Computed values

| formula | method | energy relative to the zinc blende structure [meV/atom] |
|---|---|---|
| WZ aluminium arsenide | SCAN | 7.96 |